With HSE06 hybrid DFT, we obtain for an Y₂FeCo₃(101̄0) slab in P6₃/mmc, hexagonal (t_film = 8.8 Å) (remark: doubtful: the cells may be in different spin or electronic states, so their differences needn't come from the stated change) a workfunction of 2.84 eV.
With HSE06 hybrid DFT, we obtain for a Hf₂NbC₃(101̄0) slab in P3̄m1, trigonal (t_film = 5.6 Å) a workfunction of 3.56 eV.
With HSE06 hybrid DFT, we obtain for the (001) surface of Hf2IrPd in Cmcm (8.6 Å film) a workfunction of 4.11 eV.
With r2SCAN meta-GGA, we obtain for a ZrNi₃Ge₂(101̄0) slab in P6₃/mmc, hexagonal (t_film = 6.8 Å) a workfunction of 4.64 eV.